Calculated properties

## C6H4ClCu2N5 (Cc)
r²SCAN+rVV10 results
electron effective mass: 3.20 m_e

## strontium magnesium ruthenium oxide Sr3MgRu2O9 (P-3m1)
r²SCAN results
electron effective mass: 2.50 m_e

## calcium rhenium hydride Ca3ReH7 (P63/mmc)
r²SCAN results
electron effective mass: 1.00 m_e

## indium aluminum sulfide InAlS2 (C2/c)
r²SCAN+rVV10 results
electron effective mass: 0.19 m_e

## La2NiSiI2 (P3m1)
r²SCAN+rVV10 results
electron effective mass: 4.90 m_e

## K2TlRuBr6 (P-1)
r²SCAN+rVV10 results
electron effective mass: 2.40 m_e

## strontium neptunium selenide Sr2NpSe4 (Pbam)
r²SCAN+rVV10 results
electron effective mass: 10.00 m_e

## CaBiGaO4 (Cmcm)
r²SCAN results
electron effective mass: 0.77 m_e

## Na8GeO6 (P63cm)
r²SCAN results
electron effective mass: 0.41 m_e

## LuNiF6 (C2/m)
r²SCAN+U results
electron effective mass: 1.90 m_e

## potassium uranium niobium oxide KUNbO6 (Pnma)
r²SCAN results
electron effective mass: 21.00 m_e

## cesium potassium lutetium arsenide Cs2KLuAs2 (Ibam)
r²SCAN+rVV10 results
electron effective mass: 0.32 m_e